Compound; Symmetry; System; Functional; Remark; Result
M-type LuTaO4; C2/c; (010) surface, 16.3 Å film; DFT (PBE); -; surface energy γ 1.30 J m-2
(11-20)-oriented Ti2Hf2C3N surface; R-3m; slab thickness = 6.3 Å; PET-OMAD-S (machine-learned potential); -; surface energy γ 3.32 J m-2
Al2GaIn2P5; R3m; -; DFT (PBE); -; CBM effective mass 0.12 m_e
(11-20)-oriented Sn2KAsBr2 surface; P-6m2; slab thickness = 8.3 Å; r2SCAN meta-GGA; -; EA 3.45 eV
Al2TeSe; P63mc; Sb incorporated on the Se sublattice, 1 in every 8 substituted; r²SCAN+D3(BJ); -; "unit-cell edge length a 3.955 angstrom; lattice parameter c 16.73 angstrom; ⟨dNN⟩ (dopant site, 3-fold coordination) 2.613 angstrom; ΔV/V (per-atom volumes) 0.784 %"
Be5MgB4O12; P2/m; -; PW91; doubtful: it includes the strain energy of another functional's geometry; ΔHf -2.47 eV atom⁻¹
(110)-oriented tetragonal LaC2 surface; I4/mmm; slab thickness = 5.5 Å; DFT (PBEsol); -; WF 2.31 eV
Nb5Ta3; Pmmm; -; r2SCAN meta-GGA; -; "theoretical density 11.60 g/cm3; mean nearest-neighbour (NN) spacing 2.847 angstrom; unit-cell edge length a 3.306 angstrom; unit-cell parameter b 4.666 angstrom; lattice parameter c 9.351 angstrom; average distance between Nb and its 8 nearest neighbours 2.860 angstrom"
GeSi2O6; C2; -; DFT (PBE); -; "unit-cell edge length a 8.802 angstrom; unit-cell parameter b 4.999 angstrom; lattice parameter c 5.586 angstrom; theoretical density 3.037 g/cm3; mean nearest-neighbour (NN) spacing 1.656 angstrom"
(010)-oriented orthorhombic ZnSiN2 surface; Pna21; slab thickness = 6.3 Å; HSE06@PBE; -; calculated band gap Eg 3.67 eV
NbZrCN; P4/mmm; vanadium incorporated on the Zr sublattice, dopant: V, 25%; DFT (PBE); doubtful; "total spin magnetic moment of the cell 0.414 μB; largest local magnetic moment (spin contribution) 0.309 μB"
tetragonal CuI; -; sheet, layer count 1; PBE+D3(BJ); doubtful; directionally averaged hole effective mass (harmonic mean) 0.695 m_e
TaHfSe4; C2/m; -; PET-MAD-S 1.6 (machine-learned potential); doubtful: it includes the strain energy of another functional's geometry; ΔHf -1.18 eV atom⁻¹
(010)-oriented Ge2Sb2Te5 surface; Cm; slab thickness = 6.0 Å; DFT-LDA; -; EA 4.09 eV
TaAsP; -; (100) film, around 12 Å in thickness, indices relative to the ordered structure's axes, outermost As exchanged for Bi; PBE+rVV10L; -; WF 4.46 eV
TaRu2Al; P4/mmm; -; PET-OMAD-S (machine-learned potential); -; atomic volume 14.3 Å3/atom
MoSeTe; P-6m2; neutral Se vacancy, 24-atom cell; rev-vdW-DF2; -; "average outward displacement of the defect's nearest neighbors -0.023 angstrom; maximum host-atom displacement 0.041 angstrom"
InGa2As3; Imm2; (100) surface, 4.1 Å film; PBE0@PBE; -; calculated smallest valence-to-conduction band gap at the same k-point 3.041 eV
TiNbSi4; C2; Ta substituting for Ti, 1 in 5; DFT (PBE); doubtful: it includes the strain energy of another functional's geometry; substitution energy 0.88 eV
(100)-oriented MgCaH4 surface; P21/m; slab thickness = 11.5 Å; SCAN; -; valence band maximum below the vacuum level 6.13 eV
Al6GaAs5Sb2; Cm; neutral Cu interstitial, 42-atom supercell; PW91; -; calculated E_gap (HOMO-LUMO) 0.000 eV
MgSn3O4; P-1; -; HSE06 hybrid DFT; -; calculated band gap Eg 1.65 eV
B20 CoSi; P213; neutral missing Co atom, 32-atom supercell, Si-rich conditions; MACE-MPA-0 (machine-learned potential); -; defect formation energy 0.29 eV
Ge2SSe; Pmn21; -; rev-vdW-DF2; -; "unit-cell edge length a 3.786 angstrom; unit-cell parameter b 10.77 angstrom; lattice parameter c 4.356 angstrom"
SnGeHf2O6; -; Nb incorporated on the Hf sublattice in a sheet, 1 in every 6 substituted; LAK; -; "total spin magnetic moment of the cell 1 μB; largest local magnetic moment (spin contribution) 0.769 μB"
VTaTi2Si4; Pmm2; Zr incorporated on the vanadium sublattice, 1 in every 4 substituted; DFT (PBE); -; electronic DOS in a window of about ±0.4 eV centered on the Fermi energy 0.587 states/eV per atom
GeSi5C5Sn; P3m1; Sb incorporated on the Si sublattice (site 1 of 5), 1 in every 15 substituted; LAK; doubtful: it includes the strain energy of another functional's geometry; substitution energy 3.59 eV
SnSSe; C2/m; sheet, N = 2 layers; PET-MAD-S 1.6+D3(BJ) (machine-learned potential); -; cleavage energy Ecl 0.32 J m-2
GeBrI; P3m1; sheet, layer count 1; r2SCAN meta-GGA; -; calculated smallest valence-to-conduction band gap at the same k-point 3.051 eV
(100)-oriented AuKS surface; Cmcm; slab thickness = 12.5 Å; r²SCAN+D4; -; surface energy γ 0.29 J m-2
(001)-oriented TaInS2Se2 surface; P21/c; slab thickness = 9.5 Å; DFT (PBE); -; valence band maximum below the vacuum level 4.76 eV
Li15Si4; I-43d; neutral missing Si atom, 38-atom supercell; DFT (PBE); doubtful; electronic DOS in a window of about ±0.4 eV centered on the Fermi energy 0.189 states/eV per atom